At the VASP (PBE, initial state) level, the H3C–Si(O)(O)–Si–OH surface dimer under −2% strain shows a ΔEB(O 1s) of 0.25 eV and a 2p core-level shift (CLS) of the left silicon atom of 1.21 eV.